{"formula": "Immm Rb2PtS2(001) on Pnma YAlO3(001)", "xc": "r2SCAN+rVV10", "W_sep [J/m2]": 0.347, "smallest cross-interface atomic separation [Å]": 2.83, "interfacial dipole [eV]": -0.657}
{"formula": "monolayer CH stacked on monolayer TiNBr", "xc": "HSE06 with r2SCAN's spin-orbit shift", "remark": "unreliable, as it has next to no gap", "calculated band gap Eg of TiNBr [eV]": 1.60, "calculated band gap Eg of CH [eV]": 4.32}
{"formula": "Cmc21 Si2N2O(110) on Cmc21 Y3GaO6(110)", "xc": "r2SCAN+rVV10", "W_sep [J/m2]": 1.92, "smallest cross-interface atomic separation [Å]": 1.64, "interfacial dipole [eV]": 3.00}
{"formula": "Eu on ZnTe(110)", "xc": "r2SCAN meta-GGA", "interface energy per unit area [J/m2]": -3.64}
{"formula": "LiF(100) (Fm-3m)/BaSnO3(110) (Pm-3m) stack, lattice match 4", "xc": "r2SCAN+rVV10 with HSE06 band edges", "hole barrier from LiF into BaSnO3 [eV]": -2.89, "electron barrier from BaSnO3 into LiF [eV]": 6.37}
{"formula": "SiO2(001) (P41212)/Ta2O5(110) (C2/c) stack, lattice match 2", "observed": "the interface of SiO2 with Ta2O5: conduction band offset 3.1 eV (in size, film)", "xc": "r2SCAN+rVV10 with HSE06 band edges", "hole barrier from SiO2 into Ta2O5 [eV]": -1.04, "electron barrier from Ta2O5 into SiO2 [eV]": 1.83}
{"formula": "PtSTe on ZrSe2", "xc": "HSE06 with r2SCAN's spin-orbit shift", "remark": "unreliable, as it has next to no gap", "calculated band gap Eg of ZrSe2 [eV]": 1.08, "calculated band gap Eg of PtSTe [eV]": 1.23}
{"formula": "P63/mmc Tl(10-10) on Fm-3m LiF(100)", "xc": "r2SCAN+rVV10", "remark": "this method failed a lab check: work of separation", "W_sep [J/m2]": 0.265}